Calculated properties

gas-phase dissociation Cu(dmap)2 → Cu(dmap) + dmap, dmap: 1-dimethylamino-2-propoxo
functional: ωB97M-V//ωB97X-D3(BJ)
remark: not checked against measurements
BDE at 0 K: 3.70 eV

amorphous Si$_3$N$_4$, surface groups: 4.3 NH$_2$/nm² + 4.3 NH/nm², reaction SiMe2Cl2 → SiC2H6Cl* + Cl* (SiMe2Cl2 = dichlorodimethylsilane), 1.16 nm² cell, gas at 10 Pa
functional: transition-state theory on rev-vdW-DF2//r²SCAN+rVV10
remark: this method missed its lab check on sticking probabilities; its edge-sharing tetrahedra may be unusually reactive; one patch of a glass that a learned potential made; the slab has a lower form; with estimated vibrations
log10 of the rate constant from the adsorbed state in s⁻¹ at 250 °C: 5.1

bare (0001) face of ruthenium, Hf(NO3)4 adsorbed on a full inhibitor layer of (dimethylamino)trimethylsilane (bound by SiMe3(NMe2) → SiC5H14N* + ½ H2; 1.9 per nm²), less one molecule per cell,, 1.57 nm² cell
functional: transition-state theory on r²SCAN+rVV10
remark: not checked against measurements; with estimated vibrations
activation energy for molecular desorption from the Arrhenius equation at 250 °C: 2.59 eV
lg(A/s⁻¹) for desorption of the undissociated molecule, T = 250 °C: 18.8
log10 k$_{des}$ (k$_{des}$ in s⁻¹) for desorption of the intact molecule at 150 °C: -12.1
log10 k$_{des}$ (k$_{des}$ in s⁻¹) for desorption of the intact molecule at 250 °C: -6.1
log10 k$_{des}$ (k$_{des}$ in s⁻¹) for desorption of the intact molecule at 350 °C: -2.1

B1 N1 (space group F$\bar{4}$3m, no. 216), B interstitial, charge 0, spin 1/2, about C2v symmetry
functional: HSE
total net spin on boron atoms: 0.41 electrons
total net spin on nitrogen atoms: 0.59 electrons

SiOCH, modeled as methylated amorphous SiO$_2$ with 2.8 Si-CH$_3$ and 1.4 OH per nm², reaction acetone → C3H6O(CH3)* (in which the surface's Si-C bond parts, with what it took from the surface in brackets), 1.45 nm² cell
functional: ωB97M-V//r²SCAN+rVV10
remark: r2SCAN+rVV10 missed its lab check on barriers; one patch of a glass that a learned potential made; the slab may have a lower form
barrier height measured from the adsorbed state: 3.19 eV
energy of the transition state with respect to the separated reactants: 2.35 eV

reaction of [WOF$_4$(H$_2$O)] with HF in water to give [WF$_5$(OH)] and H$_2$O
functional: PBE0-D3(BJ)/SMD//B3LYP-D4 with no outer waters
remark: not checked against measurements, and ωB97M-V/SMD's mean absolute error on binding constants is 8.1 log units
logarithmic equilibrium constant log K at 25 °C: -8.7

H segregant at the N-terminated Ir(111)/WC-type TaN(0001) coincidence interface, one solute atom per 1.02 nm², matched at 16:13 surface cells, rotated by 13.9°, TaN strained by 2.7% and 2.7%
functional: RPBE
remark: the same calculation in r2SCAN missed its lab check; an idealized interface, with no sites tried inside the TaN; the fracture surfaces are metastable
Rice-Wang change in work of separation per solute atom, solute on the TaN fracture surface (negative if embrittling): -1.05 eV

amorphous Al$_2$O$_3$ surface with an OH density of 7.2 nm⁻², reaction O-H* + MoO2Cl2 → O-MoO2Cl* + HCl at a full inhibitor layer of 1,2,4-triazole (bound by triazole + OH* → C2H2N3* + H2O; 2.7 per nm²), less one molecule per cell,, 1.11 nm² cell, gas at 10 Pa
functional: transition-state theory on r²SCAN+rVV10
remark: not checked against measurements; one patch of a glass that a learned potential made; the slab has a lower form; with estimated vibrations
log10 of the net rate per site in s⁻¹ at 250 °C, for this reaction in the absence of competing ones: 4.2
log10 of the net rate per site in s⁻¹ at 400 °C, for this reaction in the absence of competing ones: 4.2
log10 of the net rate per site in s⁻¹ at 550 °C, for this reaction in the absence of competing ones: 4.1

Ge1 Te1 Zr1 (space group P4/nmm, no. 129), r2SCAN structure
functional: r²SCAN with spin–orbit coupling + Boltzmann transport with a constant mean free path
remark: not checked against measurements
transverse orbital magnetoresistance ratio averaged over three axes for field times mean free path of 100 T nm: 3.7 %
transverse orbital magnetoresistance ratio averaged over three axes for field times mean free path of 1000 T nm: 120 %
longitudinal orbital MR (three-axis average, field × mean free path = 100 T nm): 2.7 %
longitudinal orbital MR (three-axis average, field × mean free path = 1000 T nm): 54 %

In_Al in Al$_3$Sc(111) (Al/Sc-terminated, site depth 4.9 Å)
functional: rev-vdW-DF2
signed vertical distance of In above the clean slab's top atoms: -4.89 Å
deviation of the indium atom from the regular lattice position: 0.04 Å
shortest In–Sc distance: 2.92 Å
shortest In–Al distance: 2.93 Å
In Bader charge: -0.92 e
maximum displacement of the host atoms: 0.10 Å

Al7 In1 N8 (space group Cm, no. 8), Mo-for-In substitution, an ordered alloy
functional: r²SCAN
closest molybdenum–nitrogen distance, charge state +3: 1.86 Å
Mo off-site displacement, q = +3: 0.05 Å
closest molybdenum–nitrogen distance, charge state +2: 1.91 Å
Mo off-site displacement, q = +2: 0.07 Å
closest molybdenum–nitrogen distance, charge state +1: 1.97 Å
Mo off-site displacement, q = +1: 0.11 Å

dissociation of adsorbed Rh(CO) into Rh* and CO* on Rh(111)
functional: harmonic transition-state theory on rev-vdW-DF2
remark: this method missed its lab check on barriers
200 °C forward rate constant, log10(k/s⁻¹): 9.2
300 °C forward rate constant, log10(k/s⁻¹): 9.9
400 °C forward rate constant, log10(k/s⁻¹): 10.3
lg(k$_{rev}$/s⁻¹) at 300 °C, site-normalised, unit coverages: 11.1

gas-phase DEA reaction MnBr(CO)5 + e⁻ → Mn(CO)5⁻ + Br
functional: B2GP-PLYP-D3(BJ)//ωB97X-D3(BJ)
remark: not checked against measurements; the double hybrid and the other functionals disagree
reaction threshold energy from thermochemistry at 0 K: -1.55 eV

NiAl (space group Pm-3m), C-C pair (C off-centre on a vacant Ni site), CsCl type structure, 108-site supercell, 2.97 Å apart, on lattice sites 4.05 Å apart, sharing 2 host neighbours, each C beside 1 Ni and 4 Al
functional: r²SCAN
remark: not checked against measurements; the lone C has another site of nearly the same energy; may include binding to the vacancy beside C
pair binding energy (positive when binding is favorable): 0.219 eV

wurtzite GaN, W interstitial defect, net spin 2 μB at charge +2 and 1 μB at charge +1, in a metastable form at charge +1
functional: DD-r²SCAN
(2+/+) double donor level above the valence band: 3.12 eV
(2+/+) double donor level below the conduction band: 0.57 eV

InF3(01-12), reaction In* + 3 F* + 3 C2H6(g) → In vacancy + In(C2H5)3(g) + 3 HF(g) at a top In atom (originally bonded to 6 F), 1.17 nm² cell
functional: rev-vdW-DF2//r²SCAN+rVV10
remark: r2SCAN+rVV10 missed its lab check on which materials etch
overall ΔE per removed atom: 7.02 eV

graphitic-like hexagonal AlN (planarity enforced) with all-Y cation columns along c making up 8.33% of the cation sites, stress-free, Al44Y4N48 cell
functional: r²SCAN
remark: not checked against measurements
lattice parameter a: 3.333 Å
lattice parameter c: 4.322 Å

bare (110) face of molybdenum, triethylaluminium adsorbed on a full inhibitor layer of aniline (bound by aniline → C6H6N* + ½ H2; 2.6 per nm²), less one molecule per cell,, 1.54 nm² cell
functional: rev-vdW-DF2//r²SCAN+rVV10
remark: not checked against measurements
adsorption energy for molecular (undissociated) adsorption, negative if favourable: -1.86 eV

am-InGaZnO$_4$, O atom (neighbours Ga at 1.97 Å (which has 4 O), Zn at 2.03 Å (5 O), In at 2.09 Å (5 O), In at 2.33 Å (4 O); 2.39 Å from the defect) at an O vacancy (charge 0; the missing O was bonded to 1 In, 2 Ga and 1 Zn; nearest metals In at 1.6 Å, Zn at 2.0 Å, Ga at 2.3 Å, Ga at 2.5 Å and Ga at 2.8 Å)
functional: r²SCAN with half a core hole
remark: such values missed their lab check; a learned potential made the glass
oxygen K-edge absorption threshold shift ΔE relative to the same atom in the absence of the defect: 0.09 eV
O K-edge NEXAFS centroid shift referenced to the same atom without the defect: 0.49 eV

Sr-doped tetragonal (P42/nmc) HfO$_2$ with Sr on 3.12% of cation sites and compensating vacancies on 1.56% of O sites, clamped to the polar phase's (111) plane at +2% biaxial strain, in its own lowest orientation, one quasi-random Hf31SrO63 cell
functional: r²SCAN
remark: the same calculation in r2SCAN+rVV10 missed its lab check; the tetragonal cell is distorted, and is tetragonal only on average
energy relative to the polar orthorhombic Pca2_1 film: 19.5 meV per formula unit

otherwise H-covered Si(001) with a (2×1) reconstruction, reaction SiHCl* → Si* + HCl(g) (elimination from an adsorbed fragment; the group's Cl leaves with one of its own H atoms) bridging the two atoms of one dimer (Si and Si), 2.36 nm² cell
functional: transition-state theory on RPBE//r²SCAN+rVV10
remark: not checked against measurements
log10 k (k in s⁻¹) at 400 °C: -3.4
log10 k (k in s⁻¹) at 600 °C: 0.6
log10 k (k in s⁻¹) at 800 °C: 3.1
log10 k (k in s⁻¹) at 1000 °C: 4.8

amorphous AlOF (a-AlOF), ligand transfer F* + SiCl2(CH3)2 → Cl* + SiFCl(CH3)2, which hands Cl to a top Al atom (originally bonded to 4 F and 2 O), 1.39 nm² cell
functional: r²SCAN+rVV10
remark: one site of one small amorphous model; the starting site has a lower form
ΔZPE of activation from the adsorbed state: -0.02 eV
change in zero-point energy from the separated reactants to the transition state: -0.02 eV
zero-point energy change upon adsorption prior to reaction: 0 eV
ZPVE correction to ΔE$_{rxn}$ (separated products relative to separated reactants): 0.00 eV

gas-phase dissociative electron attachment e⁻ + EtCOMe → CH3CO + C2H5⁻, parent molecule: 2-butanone
functional: PBE0-D3(BJ)//ωB97X-D3(BJ)
remark: not checked against measurements
reaction threshold energy from thermochemistry at 0 K: 3.82 eV

crystalline Si$_3$Ge (P-4m2) with 2.5×10²⁰ cm⁻³ of Te impurities at 2.08% Ge-site occupancy, ordered alloy, periodic array of neutral dopants, at the undoped r2SCAN lattice, no spin-orbit coupling
functional: TASK on r²SCAN geometries
remark: not checked against measurements; its carriers are neither clearly free nor bound
energy of the conduction valley at 0.33 of the way from Γ to Z relative to the band edge (undoped host): 0.254 eV